| formula | space group | functional | result |
|---|---|---|---|
| Mg3VO4 | P2/c | r2SCAN+U | hole mass (normal to the ab plane) 12 m_e; hole mass (along a) 21 m_e; hole mass (along b) 25 m_e |
| La9InGe3S21 | R3 | r2SCAN meta-GGA | distance to the next valence band 0.00 eV |